LAK on r2SCAN geometries predicts that an O atom (neighbours Ga at 1.79 Å (which has 3 O), Zn at 1.93 Å (4 O), Zn at 2.08 Å (3 O); 2.2 Å from the defect) at an O vacancy holding one H (charge 0; as H on metal; the missing O was bonded to 2 Ga and 2 Zn; nearest metals Zn at 1.7 Å, Zn at 2.0 Å, Ga at 2.2 Å, Ga at 2.4 Å and Zn at 3.4 Å) in InGaZnO4 (amorphous) (remark: not checked against measurements; a learned potential made the glass; this form is never the stable one in HSE06) has an isotropic component of the ¹⁷O hyperfine tensor of -41.5 MHz, a smallest-magnitude principal value of the ¹⁷O hyperfine tensor of -26.2 MHz, a principal ¹⁷O HFCC (middle in magnitude) of -26.6 MHz and a largest-magnitude principal value of the ¹⁷O hyperfine tensor of -71.6 MHz.